Simulation summary

VSnS<sub>4</sub>, 2D form by PBE -> density of states N(E) averaged over approximately E<sub>F</sub> ± 0.2 eV 0.441 states/eV per atom
Ag<sub>2</sub>PbSnS<sub>4</sub> [C2/m] by SCAN -> density of states N(E) averaged over approximately E<sub>F</sub> ± 0.2 eV 0.196 states/eV per atom